DFT-PBEsol predicts that the band of the Si-O stretch of O bonded to Hf and Si (mixed with the Hf-O stretch of O bonded to Hf and Si; one mode per cell) at the reacting site before the step Hf-O-H* + SiMe3(NMe2) → Hf-O-SiMe3* + HNMe2 (earlier: HfCl4 binds at O-H and loses Cl as HCl, then H2O replaces the grafted group's Cl with OH, releasing HCl (three times)) on Q³ α-cristobalite SiO₂(101) surface (4.9 SiOH nm⁻²) (1.6 nm² cell) (remark: not checked against measurements; rough, from few k-points) has an infrared intensity (per cell, summed over both in-plane directions) of 100 km/mol.